Computed values

chalcopyrite copper indium sulfide | r2SCAN | cohesive energy 3.69 eV per atom